Calculated properties

r²SCAN+rVV10 gives Cs2DyErSe4 (space group P-3m1) a volume of 31.4 Å³/atom.
r²SCAN gives AgCu2In3La3 (space group P-62m) a λ at the reflectance dip of 720 nm and a reflectivity at the dip of 55 %.
r²SCAN predicts that Na3Sc(BO3)2 (space group P21/c) has an average partial charge on sodium by Bader partitioning of 0.88 e, an average partial charge on scandium by Bader partitioning of 2.15 e, an average partial charge on boron by Bader partitioning of 2.40 e and an average partial charge on oxygen by Bader partitioning of -1.60 e.
HSE06 predicts that AgNiO8S2 (space group P-1) has a calculated minimum direct band gap of 1.30 eV.